Simulation summary

According to r²SCAN, lithium incorporated on the carbon sublattice (Li_C) in 4H-silicon carbide (space group #186) (4H polytype, quasi-cubic (k) C site, charge +1, Li relaxed off the site, like an interstitial beside a vacancy) has a distance of the lithium atom from its nominal lattice position of 1.75 Å.